First-principles data

orthorhombic AsF3 (trifluoroarsine) in Ama2 | r2SCAN+D3(BJ) | lowest optical phonon frequency at Γ (imaginary shown as negative): 50.86 cm⁻¹
Hf5Pt3 in P-4m2 | PBEsol | lowest optical phonon frequency at Γ (imaginary shown as negative): 66.54 cm⁻¹
monoclinic Sn2CdPbSe4 in P2/m, -0.8% (001) biaxial strain | LDA | lowest optical phonon frequency at Γ (imaginary shown as negative): 38.25 cm⁻¹
Ta4NiIr7 in C2/m, -2% biaxial strain in the (001) plane | r2SCAN | lowest optical phonon frequency at Γ (imaginary shown as negative): 55.46 cm⁻¹
monoclinic BeCd2MgS4 in Pm | PBEsol | lowest optical phonon frequency at Γ (imaginary shown as negative): 38.30 cm⁻¹ | ε∞ (isotropic average): 5.463 | long-wavelength index of refraction (isotropic average): 2.337
monoclinic SnPd5 in C2/m, -1.5% (010) biaxial strain | PBEsol | lowest optical phonon frequency at Γ (imaginary shown as negative): 99.49 cm⁻¹
wurtzite H4NF | PBEsol | lowest optical phonon frequency at Γ (imaginary shown as negative): 58.67 cm⁻¹
tetragonal AuPdSrSi2 in I-4m2, +1.2% strain applied along the [110] axis | PBEsol | lowest optical phonon frequency at Γ (imaginary shown as negative): 59.21 cm⁻¹
rhombohedral GaYO3 in R-3c | PBEsol | lowest optical phonon frequency at Γ (imaginary shown as negative): -115.9 cm⁻¹ | ε∞ (isotropic average): 4.672 | long-wavelength index of refraction (isotropic average): 2.162 | ne − no: -0.082
KCl2 in I4/mmm, on the lattice of RbCl2 | HSE06 | lowest optical phonon frequency at Γ (imaginary shown as negative): 31.19 cm⁻¹
rhombohedral InKO2 in R-3m, in the KLuO2 lattice | PBEsol | lowest optical phonon frequency at Γ (imaginary shown as negative): 102.4 cm⁻¹ | ε∞ (isotropic average): 3.993 | long-wavelength index of refraction (isotropic average): 1.998 | ne − no: -0.204
monoclinic Au2BaSiSe2Te2 in C2, in the BaAg2SiSe2Te2 lattice | HSE12s | lowest optical phonon frequency at Γ (imaginary shown as negative): 26.80 cm⁻¹